Simulation summary

compound, space group, system, method, remark, result
Sn₂NiF₆, P3̄, -, rVV10, -, elastic modulus C33 61.74 GPa; elastic modulus C44 21.62 GPa; highest spin magnetic moment among all atomic sites 1.675 μ_B; ν_VRH 0.278; polycrystalline longitudinal sound velocity 3.643 km/s; aggregate shear-wave velocity VS 2.019 km/s
Hg2Zn2Se3Te, Pm, -, Stillinger-Weber (force field), without LO-TO splitting, highest-frequency Γ mode without LO–TO splitting 304 1/cm
KCoO₂, P4/nmm, -, r2SCAN, not the ground state; doubtful: two programs disagree under PBEsol, lowest zone-centre optic mode frequency (negative when imaginary) 100.7 1/cm
BaSrCdMoO₆, F4̄3m, in the unit cell of BaSrZnMoO₆, DD-PBE0, -, calculated direct band gap 4.122 eV
Ta3ZrW2, P4/mmm, +1% uniaxial strain along [001], PET-OMAD-S (machine-learned potential), -, "E_strain 0.896 meV per atom; σ (uniaxial, tension positive) 1.655 GPa"
TiRh₂In, Fm3̄m, -, r2SCAN+SOC, -, average volume per atom 16 Å³ per atom
NbW, Fd3̄m, -, r2SCAN+D3(BJ), -, formation energy -0.1 eV atom⁻¹
Y₂AgSn, Fm3̄m, -, r2SCAN-L, -, formation energy -0.5 eV atom⁻¹
MgTlInZnF₆, F4̄3m, -, PET-MAD-S 1.6 (machine-learned potential), -, Hill-averaged shear modulus GH 35.04 GPa; polycrystalline Young's modulus (Hill) 91.71 GPa; maximum zone-centre vibrational frequency of the computational cell 456.0 1/cm; formation energy referenced to the Fm3̄m phases of MgTl₂ZnF₆ and MgIn₂ZnF₆ -0.645 meV per atom; ν_VRH 0.309; polycrystalline longitudinal sound velocity 4.476 km/s
CsNa₂CuO₂, I4/mmm, -, SevenNet-l3i5 (machine-learned potential), -, average volume per atom 19 Å³ per atom
anti-B-sesquioxide-type magnesium nitride, -, -, r2SCAN, without LO-TO splitting, highest-frequency Γ mode without LO–TO splitting 687 1/cm
Mg₂CdHg₄Se₇, R3m, -, mTASK, -, calculated Eg 0.7 eV